First-principles data

clean TiN (100) facet, MoF6 adsorbed on a full inhibitor layer of butanethiol (bound by BuSH → C4H9S* + ½ H2; 5.6 per nm²), less one molecule per cell,, at a gas pressure of 10 Pa, in a 1.78 nm² simulation cell / transition-state theory on rev-vdW-DF2//r²SCAN+rVV10 (remark: not checked against measurements; it binds more strongly between the inhibitors; the adsorbed precursor is ionized, so this holds only at about one per cell; the reference layer relaxed to a lower form; with estimated vibrations) / log10 θ_eq of the intact molecule at 400 °C, neglecting reactions: -5.5
W (110), bare, MoO2Cl2 adsorbed on a full inhibitor layer of dichlorodimethylsilane (bound by SiMe2Cl2 → SiC2H6* + 2 Cl*; 2.0 per nm²), less one molecule per cell,, at a gas pressure of 10 Pa, in a 1.48 nm² simulation cell / transition-state theory on r²SCAN+rVV10 (remark: not checked against measurements; with estimated vibrations) / log10 θ_eq of the intact molecule at 400 °C, neglecting reactions: 0.0
Ru (0001), bare, bis(2,4-dimethylpentadienyl)ruthenium adsorbed on a full inhibitor layer of butanethiol (bound by BuSH → C4H9S* + ½ H2; 5.7 per nm²), at a gas pressure of 10 Pa, in a 1.57 nm² simulation cell / transition-state theory on r²SCAN+rVV10 (remark: not checked against measurements; with estimated vibrations) / log10 θ_eq of the intact molecule at 250 °C, neglecting reactions: -10.6
a-SiO2 (4.1 OH/nm²), (diethylamino)trimethylsilane adsorbed, at a gas pressure of 10 Pa, in a 1.45 nm² simulation cell / transition-state theory on ωB97M-V//r²SCAN+rVV10 (remark: not checked against measurements; one patch of a glass that a learned potential made; the slab has a lower form) / log10 θ_eq of the intact molecule at 250 °C, neglecting reactions: -5.6
hydroxylated monoclinic ZrO2(-111) with 4.5 bridging OH nm⁻², tricarbonyl(trimethylenemethane)ruthenium adsorbed on a full inhibitor layer of butanethiol (bound by BuSH + OH* → C4H9S* + H2O; 3.0 per nm²), less one molecule per cell,, at a gas pressure of 10 Pa, in a 1.33 nm² simulation cell / transition-state theory on optB88-vdW//r²SCAN+rVV10 (remark: not checked against measurements; with estimated vibrations) / log10 θ_eq of the intact molecule at 250 °C, neglecting reactions: -3.3
amorphous Si3N4 with 4.3 NH2 and 4.3 NH per nm², bis(acetylacetonato)dioxomolybdenum adsorbed, 2.33 nm² cell, gas at 10 Pa / transition-state theory on rev-vdW-DF2//r²SCAN+rVV10 (remark: not checked against measurements; one patch of a glass that a learned potential made; the slab has a lower form) / log10 θ_eq of the intact molecule at 250 °C, neglecting reactions: -6.6
Cu (111), bare, (cyclopentadienyl)tris(dimethylamido)hafnium adsorbed on a full inhibitor layer of pyridine (bound by pyridine → C5H4N* + ½ H2; 4.7 per nm²), less one molecule per cell,, at a gas pressure of 10 Pa, in a 1.48 nm² simulation cell / transition-state theory on r²SCAN+rVV10 (remark: not checked against measurements; with estimated vibrations) / log10 θ_eq of the intact molecule at 250 °C, neglecting reactions: -7.2
unpassivated a-Al2O3 slab without adsorbates, aniline adsorbed, at a gas pressure of 10 Pa, in a 1.11 nm² simulation cell / transition-state theory on HSE06-D3(BJ)//r²SCAN+rVV10 (remark: not checked against measurements; one patch of a glass that a learned potential made) / log10 θ_eq of the intact molecule at 250 °C, neglecting reactions: 0.0
a-HfO2 (6.7 OH/nm²), tetrakis(dimethylamido)hafnium adsorbed on a full inhibitor layer of 1,3-dimethylimidazol-2-ylidene (bound by IMe + H* → C5H9N2*; 0.8 per nm²), at a gas pressure of 10 Pa, in a 1.19 nm² simulation cell / transition-state theory on optB88-vdW//r²SCAN+rVV10 (remark: not checked against measurements; crowded by its periodic images; one patch of a glass that a learned potential made; with estimated vibrations) / log10 θ_eq of the intact molecule at 250 °C, neglecting reactions: -2.1
Mo (110), bare, Mo(CO)6 adsorbed on a full inhibitor layer of 1-hexyne (bound by BuCCH → C6H9* + ½ H2; 5.9 per nm²), at a gas pressure of 10 Pa, in a 1.54 nm² simulation cell / transition-state theory on rev-vdW-DF2//r²SCAN+rVV10 (remark: not checked against measurements; with estimated vibrations) / log10 θ_eq of the intact molecule at 250 °C, neglecting reactions: -10.7